{"compound": "Ti2Ir2Au", "space_group": "P4/mbm", "method": "DFT (r2SCAN)", "colour CIELAB (L*)": 79, "colour CIELAB (a*)": -1, "colour CIELAB (b*)": 5, "colour CIELAB (C*)": 5}